Simulation summary

- NaSrZrBiO6 (F-43m): r2SCAN lattice constant a 8.266 Å, density 5.960 g/cm³, mean distance to the nearest neighbour 2.236 Å